Calculations on Cs2SnCl6(100) grown on Ca4Sb2O(001) with r2SCAN+rVV10 with HSE06 band edges yield a valence band offset ΔE_v (positive if lower in Ca4Sb2O) of -3.53 eV and a conduction band offset ΔE_c (positive if lower in Ca4Sb2O) of -0.977 eV.
Calculations on LiF(100) grown on FeP2(101) with r2SCAN+rVV10 with HSE06 band edges yield a valence band offset ΔE_v (positive if lower in FeP2) of -4.30 eV and a conduction band offset ΔE_c (positive if lower in FeP2) of 5.94 eV.
Calculations on YAlO3(100) grown on Ca2Si(011) with r2SCAN+rVV10 with HSE06 band edges yield a valence band offset ΔE_v (positive if lower in Ca2Si) of -5.23 eV and a conduction band offset ΔE_c (positive if lower in Ca2Si) of 1.45 eV.
Calculations on RbPrSe2(0001) grown on Ag2BaS2(0001) with r2SCAN+rVV10 with HSE06 band edges (remark: 4f levels left out) yield a valence band offset ΔE_v (positive if lower in Ag2BaS2) of -0.538 eV and a conduction band offset ΔE_c (positive if lower in Ag2BaS2) of -0.0103 eV.
With r2SCAN+rVV10 with HSE06 band edges, we obtain for C2/c ZnSiO3(110) on Pnma MoO3(100) a valence band offset ΔE_v (positive if lower in MoO3) of 0.938 eV and a conduction band offset ΔE_c (positive if lower in MoO3) of 3.28 eV.
With r2SCAN+rVV10 with HSE06 band edges, we obtain for CuInSe2(110) grown on cubic CdS(110) a valence band offset ΔE_v (positive if lower in CdS) of 1.14 eV and a conduction band offset ΔE_c (positive if lower in CdS) of -0.230 eV. In experiments on the interface of CdS with CuInSe2, the valence band offset is 0.79 eV (in size, (001) face, CdS on decapped CuInSe2(001), photoemission) and the conduction band offset is 0.31 eV (in size, (001) face, CdS on decapped CuInSe2(001), photoemission).
With r2SCAN+rVV10 with HSE06 band edges, we obtain for hexagonal ZnS(10-10) [4H polytype] grown on Ag2ZnSiS4(010) a valence band offset ΔE_v (positive if lower in Ag2ZnSiS4) of -0.103 eV and a conduction band offset ΔE_c (positive if lower in Ag2ZnSiS4) of 0.359 eV.
Calculations on TeO2(110) grown on SrWO4(112) with r2SCAN+rVV10 with HSE06 band edges yield a valence band offset ΔE_v (positive if lower in SrWO4) of 1.42 eV and a conduction band offset ΔE_c (positive if lower in SrWO4) of -0.405 eV.